DFT results

DFT-r2SCAN gives CaZr(AsO4)2 [I-4m2] a gravimetric heat capacity at constant volume (298 K) of 0.530 kJ/(kg K).
DFT-r2SCAN predicts that potassium trifluoroberyllate [#19] has a gravimetric heat capacity at constant volume (298 K) of 0.912 kJ/(kg K).
DFT-r2SCAN gives ordered Mg0.5Hg0.5O [#15] a gravimetric heat capacity at constant volume (298 K) of 0.315 kJ/(kg K).
r²SCAN+U predicts that SrFeF5 [C2/c] has a gravimetric heat capacity at constant volume (298 K) of 0.631 kJ/(kg K).
r²SCAN+rVV10 gives KBiTe2 [#166] a gravimetric heat capacity at constant volume (298 K) of 0.195 kJ/(kg K).
r²SCAN+U predicts that CaMgCoF6 [P-31c] has a gravimetric heat capacity at constant volume (298 K) of 0.799 kJ/(kg K).
DFT-r2SCAN gives Na3AlP2 [#72] a gravimetric heat capacity at constant volume (298 K) of 0.864 kJ/(kg K).
DFT-r2SCAN gives Y2HfO5 [Pnma] a gravimetric heat capacity at constant volume (298 K) of 0.364 kJ/(kg K).
DFT-r2SCAN predicts that CaGe(BO3)2 [#148] has a gravimetric heat capacity at constant volume (298 K) of 0.659 kJ/(kg K).
DFT-r2SCAN gives Li2ZnSiO4 [P21/c] a gravimetric heat capacity at constant volume (298 K) of 0.793 kJ/(kg K).
DFT-r2SCAN gives SmBO3 [P-1] a gravimetric heat capacity at constant volume (298 K) of 0.391 kJ/(kg K).
r²SCAN+rVV10 predicts that Na4HgAs2 [#166] has a gravimetric heat capacity at constant volume (298 K) of 0.380 kJ/(kg K).